{"compound": "tetragonal P42/nmc Hf0.25Zr0.75O2 with Gd substituting 12.5% of the cation sites and charge-compensating vacancies on 3.12% of the O sites", "system": "zero stress, one Zr21Hf7Gd4O62 special quasirandom structure (SQS)", "method": "r2SCAN+rVV10", "remark": "the tetragonal cell is distorted, and is tetragonal only on average", "density [g/cm³]": 7.302, "effective polar phonon frequency [cm-1]": 240}